{"formula": "C40 niobium disilicide", "sg": "P6₂22", "xc": "phonons alone in r²SCAN, at 300 K", "electron λ_mfp (300 K, r2SCAN) [nm]": 8.1}
{"formula": "LiHf₂Al₅", "sg": "Pbam", "xc": "phonons alone in r²SCAN, at 300 K", "electron λ_mfp (300 K, r2SCAN) [nm]": 18.3}
{"formula": "CdTi₄N₃", "sg": "P6₃/mmc", "xc": "phonons alone in r²SCAN, at 300 K", "electron λ_mfp (300 K, r2SCAN) [nm]": 3.6}
{"formula": "ScRh₇", "sg": "Fm3̄m", "xc": "phonons alone in r²SCAN, at 300 K", "electron λ_mfp (300 K, r2SCAN) [nm]": 7.5}
{"formula": "SrAu₂Ge₂", "sg": "I4/mmm", "xc": "phonons alone in r²SCAN, at 300 K", "electron λ_mfp (300 K, r2SCAN) [nm]": 6.5}
{"formula": "Zr₆N₅", "sg": "C2/m", "xc": "phonons alone in r²SCAN, at 300 K", "electron λ_mfp (300 K, r2SCAN) [nm]": 4.2}